Calculations on Ca2CrTaO6 [P21/c] with HSE yield a calculated E_g (direct) of 4.27 eV and a calculated band gap including spin-orbit coupling of 4.15 eV.